First-principles data

Within PET-OMat-S (machine-learned potential), hexagonal H2Pd2Th in No. 191 is found to have a heat of formation of -0.53 eV atom⁻¹. monoclinic BaCaHf2O6 in No. 6 was studied in PBEsol (remark: doubtful), where its heat of formation equals -3.36 eV atom⁻¹. Within MACE-MPA-0 (machine-learned potential), Heusler Au2InY in No. 225 is found to have a heat of formation of -0.71 eV atom⁻¹. BaSrRu2O6 in P4/mmm was studied in LDA (remark: doubtful: it includes the strain energy of another functional's geometry), where its heat of formation equals -2.16 eV atom⁻¹. tetragonal NbO6Pb2Ti in No. 123 was studied in PBE, where its heat of formation equals -2.15 eV atom⁻¹. hexagonal ClGa2P in No. 187 was studied in MACE-MPA-0 (machine-learned potential) (remark: doubtful: it includes the strain energy of another functional's geometry), where its heat of formation equals -0.35 eV atom⁻¹. hexagonal Cd2MgSe3 in No. 186 was studied in SevenNet-l3i5 (machine-learned potential), where its heat of formation equals -0.83 eV atom⁻¹. Within SCAN, YTaP2Cl2 in P-6m2 (remark: doubtful: it includes the strain energy of another functional's geometry) is found to have a heat of formation of -0.37 eV atom⁻¹. hexagonal Ga4N3P in No. 187 was studied in PBE+D3(BJ), where its heat of formation equals 0.34 eV atom⁻¹. BaSnTi2O6 in Amm2 was studied in PBE (remark: doubtful: it includes the strain energy of another functional's geometry), where its heat of formation equals -2.64 eV atom⁻¹. Within PBE+U, CoMoO3F2 in Cmcm is found to have a heat of formation of -2.15 eV atom⁻¹. Within PBE, orthorhombic Ge2IN in No. 31 (remark: doubtful: it includes the strain energy of another functional's geometry) is found to have a heat of formation of 0.07 eV atom⁻¹. Within MACE-MPA-0 (machine-learned potential), Ni3AuSn2 in P-3m1 is found to have a heat of formation of -0.13 eV atom⁻¹. Within SevenNet-l3i5 (machine-learned potential), trigonal GaP3Sb2 in No. 156 is found to have a heat of formation of -0.02 eV atom⁻¹. Al2TeSe in Cm was studied in optB88-vdW, where its heat of formation equals -0.67 eV atom⁻¹. Within PBEsol, Al4TeSeS2 in Fmm2 (remark: doubtful: it relaxed to a cell whose proportions differ from the given one's by over 8%) is found to have a heat of formation of -0.43 eV atom⁻¹. rhombohedral Hf2O10Sn3 in No. 166 was studied in SevenNet-l3i5 (machine-learned potential), where its heat of formation equals -2.21 eV atom⁻¹. Within rev-vdW-DF2, monoclinic MoSe6Zr2 in No. 12 (remark: not the ground state; doubtful: it includes the strain energy of another functional's geometry) is found to have a heat of formation of -0.99 eV atom⁻¹. tetragonal Ba2NbO6Zr in No. 123 was studied in PBEsol, where its heat of formation equals -3.20 eV atom⁻¹. monoclinic Al3Ga2InN6 in No. 8 was studied in PBEsol (remark: doubtful: it includes the strain energy of another functional's geometry), where its heat of formation equals -0.86 eV atom⁻¹. Within PBEsol, trigonal Pb3SSe2 in No. 164 is found to have a heat of formation of -0.54 eV atom⁻¹. Within r2SCAN, NbZrAlN3 in I4mm (remark: doubtful: it includes the strain energy of another functional's geometry) is found to have a heat of formation of -1.39 eV atom⁻¹. monoclinic ordered InTe0.5S0.5 in No. 11 was studied in LDA (remark: doubtful: it includes the strain energy of another functional's geometry), where its heat of formation equals -0.37 eV atom⁻¹. Ni3Pd3Sn2 in Pmm2 was studied in PBEsol, where its heat of formation equals -0.32 eV atom⁻¹. rhombohedral Ag4CaCd2Sn in No. 166 was studied in PBE, where its heat of formation equals -0.12 eV atom⁻¹. zincblende Si0.5Ge0.5 was studied in PET-OMat-S (machine-learned potential), where its heat of formation equals 0.03 eV atom⁻¹. CaBGeO in P4/nmm was studied in PBEsol, where its heat of formation equals -1.11 eV atom⁻¹. orthorhombic Mg3Sc3Tl2 in No. 38 was studied in LDA, where its heat of formation equals -0.21 eV atom⁻¹. Within SevenNet-l3i5 (machine-learned potential), tetragonal BaO6SrTa2 in No. 123 is found to have a heat of formation of -2.87 eV atom⁻¹. Within PBE, trigonal MgO3Zn2 in No. 156 (P3m1 chemical order, 33% hetero-pairs) is found to have a heat of formation of -1.82 eV atom⁻¹. Within rev-vdW-DF2, trigonal Hf2SeTe7W2 in No. 156 is found to have a heat of formation of -0.35 eV atom⁻¹. Pt2RhCu9 in P4/mmm was studied in LAK (remark: doubtful: it includes the strain energy of another functional's geometry), where its heat of formation equals -0.09 eV atom⁻¹.